Simulation summary

crystal  symmetry  system  method  remark  result
tetragonal Ru₂YSi₂(100) surface  I4/mmm  d_slab = 6.2 Å  PET-MAD-S 1.6 (machine-learned potential)  -  surface energy 2.44 J m-2
PNbS4  I-4  (100) surface, 8.4 Å film  revPBE  doubtful: the cells may differ in a second way, such as a distortion that only some of them made, so their differences needn't come from the stated change  IP 5.82 eV